When orthorhombic ZrGaSb (Fdd2, #43) is calculated with r2SCAN, the ε_2 at 3 eV excluding the intraband (Drude) term is 19 and the ε_2 at 5 eV excluding the intraband (Drude) term is 13. We ran r2SCAN on orthorhombic Nb14PdPt (Cmmm, #65) and found that its ε_2 at 3 eV excluding the intraband (Drude) term is 18 and its ε_2 at 5 eV excluding the intraband (Drude) term is 16. We ran r2SCAN on orthorhombic Mg2Ag2Al (Immm, #71) and found that its ε_2 at 3 eV excluding the intraband (Drude) term is 10 and its ε_2 at 5 eV excluding the intraband (Drude) term is 2.3. When orthorhombic CaAg2Al5 (Immm, #71) is calculated with r2SCAN, the ε_2 at 0.5 eV excluding the intraband (Drude) term is 29, the ε_2 at 0.75 eV excluding the intraband (Drude) term is 23, the ε_2 at 1 eV excluding the intraband (Drude) term is 20, the ε_2 at 1.25 eV excluding the intraband (Drude) term is 23, the ε_2 at 1.5 eV excluding the intraband (Drude) term is 31 and the ε_2 at 2 eV excluding the intraband (Drude) term is 31. We ran r²SCAN+rVV10 on rhombohedral La8SnSb3Te4 (R-3m, #166) and found that its ε_2 at 0.5 eV excluding the intraband (Drude) term is 1.2, its ε_2 at 0.75 eV excluding the intraband (Drude) term is 0.54, its ε_2 at 1 eV excluding the intraband (Drude) term is 0.63, its ε_2 at 1.25 eV excluding the intraband (Drude) term is 3.4, its ε_2 at 1.5 eV excluding the intraband (Drude) term is 5.4 and its ε_2 at 2 eV excluding the intraband (Drude) term is 6.4. We ran r2SCAN on tetragonal V4Ga2N (I4_1/amd, #141) and found that its ε_2 at 3 eV excluding the intraband (Drude) term is 15 and its ε_2 at 5 eV excluding the intraband (Drude) term is 8.9. When PdPt3In2Te6 (P-3m1) is calculated with r²SCAN+rVV10, the ε_2 at 3 eV excluding the intraband (Drude) term is 13 and the ε_2 at 5 eV excluding the intraband (Drude) term is 6.3. We ran r2SCAN on tetragonal Rh3IrZn2 (P4/mmm, #123) and found that its ε_2 at 0.5 eV excluding the intraband (Drude) term is 134, its ε_2 at 0.75 eV excluding the intraband (Drude) term is 76, its ε_2 at 1 eV excluding the intraband (Drude) term is 61, its ε_2 at 1.25 eV excluding the intraband (Drude) term is 53, its ε_2 at 1.5 eV excluding the intraband (Drude) term is 39 and its ε_2 at 2 eV excluding the intraband (Drude) term is 29. We ran r2SCAN on tetragonal La4Sn2N (I4/mmm, #139) and found that its ε_2 at 3 eV excluding the intraband (Drude) term is 9.6 and its ε_2 at 5 eV excluding the intraband (Drude) term is 8.2. We ran r2SCAN on tetragonal Zr9Pd11 (I4/m, #87) and found that its ε_2 at 3 eV excluding the intraband (Drude) term is 12 and its ε_2 at 5 eV excluding the intraband (Drude) term is 11. We ran r2SCAN on rhombohedral CaMg2Zn2Sn2 (R-3m, #166) and found that its ε_2 at 3 eV excluding the intraband (Drude) term is 23 and its ε_2 at 5 eV excluding the intraband (Drude) term is 3.0. We ran r2SCAN on CaMgAg (Cmcm) and found that its ε_2 at 3 eV excluding the intraband (Drude) term is 3.1 and its ε_2 at 5 eV excluding the intraband (Drude) term is 2.7. We ran r2SCAN on La2Ni4AsP3 (P-4m2) and found that its ε_2 at 0.5 eV excluding the intraband (Drude) term is 59, its ε_2 at 0.75 eV excluding the intraband (Drude) term is 44, its ε_2 at 1 eV excluding the intraband (Drude) term is 24, its ε_2 at 1.25 eV excluding the intraband (Drude) term is 19, its ε_2 at 1.5 eV excluding the intraband (Drude) term is 14 and its ε_2 at 2 eV excluding the intraband (Drude) term is 14. We ran r2SCAN on tetragonal Rh2IrGa3 (P4/mmm, #123) and found that its ε_2 at 0.5 eV excluding the intraband (Drude) term is 17, its ε_2 at 0.75 eV excluding the intraband (Drude) term is 19, its ε_2 at 1 eV excluding the intraband (Drude) term is 23, its ε_2 at 1.25 eV excluding the intraband (Drude) term is 22, its ε_2 at 1.5 eV excluding the intraband (Drude) term is 17 and its ε_2 at 2 eV excluding the intraband (Drude) term is 15. We ran r2SCAN on cubic CrFeCoSi (F-43m, #216) and found that its ε_2 at 3 eV excluding the intraband (Drude) term is 38 and its ε_2 at 5 eV excluding the intraband (Drude) term is 9.0. When ErNi2B2C (I4/mmm) is calculated with r2SCAN, the ε_2 at 3 eV excluding the intraband (Drude) term is 13 and the ε_2 at 5 eV excluding the intraband (Drude) term is 5.5. We ran r2SCAN on monoclinic ZrTa5C6 (C2/m, #12) and found that its ε_2 at 0.5 eV excluding the intraband (Drude) term is 43, its ε_2 at 0.75 eV excluding the intraband (Drude) term is 15, its ε_2 at 1 eV excluding the intraband (Drude) term is 11, its ε_2 at 1.25 eV excluding the intraband (Drude) term is 12, its ε_2 at 1.5 eV excluding the intraband (Drude) term is 9.9 and its ε_2 at 2 eV excluding the intraband (Drude) term is 6.8. We ran r2SCAN on CaYNi2Ge4 (Amm2) and found that its ε_2 at 0.5 eV excluding the intraband (Drude) term is 45, its ε_2 at 0.75 eV excluding the intraband (Drude) term is 32, its ε_2 at 1 eV excluding the intraband (Drude) term is 24, its ε_2 at 1.25 eV excluding the intraband (Drude) term is 16, its ε_2 at 1.5 eV excluding the intraband (Drude) term is 13 and its ε_2 at 2 eV excluding the intraband (Drude) term is 13. When tetragonal BaZn2In2 (P4/nmm, #129) is calculated with r2SCAN, the ε_2 at 3 eV excluding the intraband (Drude) term is 13 and the ε_2 at 5 eV excluding the intraband (Drude) term is 4.4. When Mg2ZrRh2 (Cmmm) is calculated with r2SCAN, the ε_2 at 3 eV excluding the intraband (Drude) term is 12 and the ε_2 at 5 eV excluding the intraband (Drude) term is 9.6. We ran r2SCAN on monoclinic Pt5CuZn6 (P2/m, #10) and found that its ε_2 at 0.5 eV excluding the intraband (Drude) term is 65, its ε_2 at 0.75 eV excluding the intraband (Drude) term is 28, its ε_2 at 1 eV excluding the intraband (Drude) term is 21, its ε_2 at 1.25 eV excluding the intraband (Drude) term is 18, its ε_2 at 1.5 eV excluding the intraband (Drude) term is 16 and its ε_2 at 2 eV excluding the intraband (Drude) term is 13. We ran r2SCAN on tetragonal GdCu2Ge2 (I4/mmm, #139) and found that its ε_2 at 3 eV excluding the intraband (Drude) term is 13 and its ε_2 at 5 eV excluding the intraband (Drude) term is 10. We ran r2SCAN on cubic LiAg2Ge (Fm-3m, #225) and found that its ε_2 at 3 eV excluding the intraband (Drude) term is 13 and its ε_2 at 5 eV excluding the intraband (Drude) term is 6.3. We ran r2SCAN on PdInSn3 (C2/m) and found that its ε_2 at 0.5 eV excluding the intraband (Drude) term is 117, its ε_2 at 0.75 eV excluding the intraband (Drude) term is 92, its ε_2 at 1 eV excluding the intraband (Drude) term is 77, its ε_2 at 1.25 eV excluding the intraband (Drude) term is 61, its ε_2 at 1.5 eV excluding the intraband (Drude) term is 50 and its ε_2 at 2 eV excluding the intraband (Drude) term is 30. When monoclinic PtSb (P2_1/m, #11) is calculated with r2SCAN, the ε_2 at 0.5 eV excluding the intraband (Drude) term is 48, the ε_2 at 0.75 eV excluding the intraband (Drude) term is 38, the ε_2 at 1 eV excluding the intraband (Drude) term is 32, the ε_2 at 1.25 eV excluding the intraband (Drude) term is 26, the ε_2 at 1.5 eV excluding the intraband (Drude) term is 23 and the ε_2 at 2 eV excluding the intraband (Drude) term is 21. When tetragonal TiNiAg (I4mm, #107) is calculated with r2SCAN, the ε_2 at 0.5 eV excluding the intraband (Drude) term is 11, the ε_2 at 0.75 eV excluding the intraband (Drude) term is 24, the ε_2 at 1 eV excluding the intraband (Drude) term is 22, the ε_2 at 1.25 eV excluding the intraband (Drude) term is 23, the ε_2 at 1.5 eV excluding the intraband (Drude) term is 23 and the ε_2 at 2 eV excluding the intraband (Drude) term is 17. When monoclinic La3Si2O (C2/c, #15) is calculated with r2SCAN, the ε_2 at 0.5 eV excluding the intraband (Drude) term is 23, the ε_2 at 0.75 eV excluding the intraband (Drude) term is 12, the ε_2 at 1 eV excluding the intraband (Drude) term is 16, the ε_2 at 1.25 eV excluding the intraband (Drude) term is 18, the ε_2 at 1.5 eV excluding the intraband (Drude) term is 15 and the ε_2 at 2 eV excluding the intraband (Drude) term is 14. When orthorhombic Sc6Zn2Ga (Immm, #71) is calculated with r2SCAN, the ε_2 at 3 eV excluding the intraband (Drude) term is 8.3 and the ε_2 at 5 eV excluding the intraband (Drude) term is 6.6. We ran r2SCAN on tetragonal Sc4PdGa3 (P4/mmm, #123) and found that its ε_2 at 3 eV excluding the intraband (Drude) term is 13 and its ε_2 at 5 eV excluding the intraband (Drude) term is 10. We ran r2SCAN on orthorhombic CaNiAl4 (Cmcm, #63) and found that its ε_2 at 3 eV excluding the intraband (Drude) term is 16 and its ε_2 at 5 eV excluding the intraband (Drude) term is 5.6. We ran r2SCAN on orthorhombic ZrTiNb14 (Cmmm, #65) and found that its ε_2 at 3 eV excluding the intraband (Drude) term is 18 and its ε_2 at 5 eV excluding the intraband (Drude) term is 17. We ran r2SCAN on monoclinic Mo2Zn2Al7 (C2/m, #12) and found that its ε_2 at 3 eV excluding the intraband (Drude) term is 20 and its ε_2 at 5 eV excluding the intraband (Drude) term is 17.